{"formula": "clean Ge(111)-(2×2) with adatoms", "case": "reaction SiCl4(g) → SiCl3* + Cl* (dissociative adsorption; SiCl3 goes to the Ge rest atom and Cl to the Ge adatom) at an adatom and the nearest rest atom (bare Ge and bare Ge), periodic surface cell, 1.66 nm²", "xc": "rev-vdW-DF2//r2SCAN+rVV10", "remark": "not checked against measurements", "reactant adsorption energy (negative if bound) [eV]": -0.44, "reaction energy from separated reactants to product [eV]": -1.04}
{"formula": "chlorinated α-Al₂O₃(0001) with surface densities of 5.1 nm⁻² terminal Cl and 5.1 nm⁻² bridging OH", "case": "reaction O-H* + Ta(NMe2)5 → O-Ta(NMe2)4* + HNMe2 (first ligand exchange), periodic surface cell, 1.37 nm²", "xc": "RPBE//r2SCAN+rVV10", "remark": "not checked against measurements", "reactant adsorption energy (negative if bound) [eV]": 0.44, "energy of the separated products relative to the separated reactants, at the best site found [eV]": 1.50}